(100) rock salt LaN surface [Fm-3m] | r2SCAN | ionization potential (IP): 2.98 eV
(001) triclinic Sn2Nb2O7 surface [P-1] | r2SCAN+rVV10 | γ_surf: 0.53 J m-2
monoclinic Li4Ca3Si2N6 [C2/m] | r2SCAN+U ΔSCF, scaled to measurement | predicted lowest Ce³⁺ 4f → 5d excitation energy: 1.68 eV
Ti2OsO6 [P42/mnm] | r2SCAN | maximum local magnetic moment: 0.92 μB | saturation magnetization: 0.00 T | min(E_non-FM) − EFM: -31 meV per magnetic atom
monoclinic Mg5VO6 [C2/m] | r2SCAN+U | G-modulus: 129 GPa | Young's modulus (Y): 309 GPa
monoclinic Ba8Ta14WTcO48 [C2] | r2SCAN (remark: the magnetic order is undecided) | maximum local magnetic moment: 1.72 μB
orthorhombic SmWN3 [Pna2_1] | HSE06 (remark: 4f moments left out) | magnetic moment per atom: 0.00 μ_B/atom
half-Heusler ZrNiSn, temperature: 300, doping: 20 | a constant relaxation time in r2SCAN with spin-orbit coupling | thermopower at 300 K for electron doping of 10²⁰ cm⁻³ within the constant scattering time approximation: -178 μV/K | p-type Seebeck coefficient S (CRTA, p = 10²⁰ cm⁻³, T = 300 K): 237 μV/K
orthorhombic Li3LaN2 [Pmc2_1] | HSE06 | calculated minimum direct band gap: 2.48 eV
CuHf3V8O24 [P-1] | HSE06 | calculated band gap: 2.72 eV
(100) monoclinic Bi2SeS2 surface [C2/m] | r2SCAN+D4 | ionization potential (IP): 5.88 eV
double half-Heusler Ti2FeNiSb2 [I-42d] | r2SCAN | D_calc: 7.42 g/cc | energy above the convex hull of competing phases: -71 meV per atom | cohesive energy per atom: 4.54 eV/atom
tetragonal Sm5Pt2Bi [I4/mcm] | r2SCAN (remark: 4f moments left out) | magnetic moment per atom: 0.00 μ_B/atom
trigonal Ti3Ge2N4 [P-3m1] | r2SCAN | magnetic moment per atom: 0.00 μ_B/atom
(221) cubic LiCu3S2 surface [Pn-3m] | r2SCAN | γ_surf: 0.31 J m-2
trigonal Mo3GaSi5 [P3_221] | r2SCAN | B0: 212 GPa
tetragonal SrN2 [I4/mmm] | r2SCAN | maximum local magnetic moment: 0.27 μB | saturation magnetization: 0.00 T | magnitude of the spin polarization at the Fermi level: 0.00 % | min(E_non-FM) − EFM: -65 meV per magnetic atom
monoclinic TaGaAs [C2/m] | r2SCAN | D_calc: 11.07 g/cc | cohesive energy per atom: 4.85 eV/atom | DOS at the Fermi level: 0.243 per eV per atom
GdZr6NbO16 [P1] | r2SCAN | formation energy from the elements: -3.63 eV/atom
orthorhombic ZrAsP [Pnma] | r2SCAN | volume: 17.9 Å³/atom
hexagonal CaMg2Al6O12 [P-6] | HSE06 | calculated band gap: 5.15 eV
(213) tetragonal LiPa3O8 surface [I4/mmm] | r2SCAN | γ_surf: 0.94 J m-2
BaHfTi2N4 [P4/nmm] | PBEsol | B0: 142 GPa
trigonal AlTi2S6 [P-31m] | vdW-DF3-opt2 | volume: 18.6 Å³/atom